compound	system	theory	remark	log10 of the lowest-barrier hop's rate per second (charge +1, Cl moves to another place, at 100 °C)	log10 of the lowest-barrier hop's rate per second (charge +1, Cl moves to another place, at 250 °C)	log10 of the lowest-barrier hop's rate per second (charge +1, Cl moves to another place, at 400 °C)
Cl on O's site in amorphous In-Zn oxide (In:Zn = 1:5)	mean over sites	HSE06 + transition-state theory with r²SCAN prefactors	a learned potential made the glass; not checked against measurements; a lower hop is often missed; one hop doesn't show how mobile it is	-3.8	0.9	3.5